Simulation summary

compound	space group	method	remark	energy relative to the composition-weighted average of WMoO<sub>4</sub> and WMoS<sub>4</sub> in their Cmmm forms [meV per atom]
WMoS<sub>3</sub>O	Amm2	GGA-PBEsol	doubtful: the cell and its end members may not have kept one structure	96.11